gaseous Ta(OH)4⁻, singlet, anion of: tetrahydroxotantalum | ωB97X-D3(BJ) | central atom–ligand distance d(Ta–O) 1.982 angstrom | smallest ∠(O–Ta–O) 90 degrees | largest oxygen–tantalum–oxygen bond angle 180 degrees
gaseous TaO2Br, name: bromodioxotantalum | ωB97X-D3(BJ) | central atom–ligand distance d(Ta–O) 1.722 angstrom | tantalum–bromine distance 2.461 angstrom | Br–Ta–O interatomic angle 113 degrees | O–Ta–O angle 108 degrees
first transition state for Ta–O bond cleavage in TaO(OH)2-OTaO(OH)2 (Ta2O5 cluster model) by NH3 in water, 3 further explicit waters, etchant at 1 mol/L, a path on which the metal first binds the new group; at this point: Ta-N forms | B3LYP-D4/C-PCM | internuclear distance of the scissile Ta–O bond to the leaving group 1.959 angstrom | absolute value of the imaginary frequency 133 cm^-1 | incipient Ta–N bond length 3.266 angstrom | entering group–reaction centre–leaving group angle 83 degrees
intermediate 2 of the aqueous TaO(OH)2-OTaO(OH)2 + HF reaction (Ta-O bond breaking, cluster model of Ta2O5), 3 further explicit waters, etchant at 1 mol/L, a path on which the metal first binds the new group; at this point: with the bond whole and a new group other than water on the metal | B3LYP-D4/C-PCM | internuclear distance of the scissile Ta–O bond to the leaving group 2.142 angstrom | Ta–F distance to the incoming group 1.970 angstrom | entering group–reaction centre–leaving group bond angle 83 degrees
aqueous TaO(OH)2-OTaO(OH)2, before any attack on the bond shown by the dash | B3LYP-D4/C-PCM | internuclear distance of the scissile Ta–O bond to the leaving group 1.925 angstrom